At the HSE06 hybrid DFT level, Si5C3Ge2 (space group I-4m2, tetragonal) shows an average volume per atom of 13.9 A^3/atom.